DFT results

When Ni6Pd8In [Cmmm] is calculated with r2SCAN, the mean atomic volume is 13.5 Å³/atom.
When Cu3Zn3In [P21/m] is calculated with r2SCAN, the mean atomic volume is 14.4 Å³/atom.
We ran r2SCAN+rVV10 on Bi3GaSe6 [R-3m] and found that its mean atomic volume is 26.1 Å³/atom.
We ran HSE06 on BaReO3 [P6_3/mmc] and found that its mean atomic volume is 13.4 Å³/atom.
We ran r2SCAN on BaMo2O7 [P2_1/c] and found that its mean atomic volume is 14.8 Å³/atom.
When Ba3SrCa4Re8O24 [Pm] is calculated with HSE06, the mean atomic volume is 17.8 Å³/atom.
When Na3Sr5Nb4V4O24 [C2] is calculated with r2SCAN, the mean atomic volume is 12.0 Å³/atom.
We ran r2SCAN on In3C2 [Pmmm] and found that its mean atomic volume is 19.6 Å³/atom.
We ran r2SCAN on Mo2Mn2Fe2Si5 [Ibam] and found that its mean atomic volume is 12.3 Å³/atom.
When Cs3RbCaCr3Br6Cl6 [R-3] is calculated with r2SCAN+rVV10, the mean atomic volume is 28.7 Å³/atom.
When Hf6Ge [P1] is calculated with r2SCAN, the mean atomic volume is 21.1 Å³/atom.
We ran r2SCAN on GeWO4 [Pnna] and found that its mean atomic volume is 13.1 Å³/atom.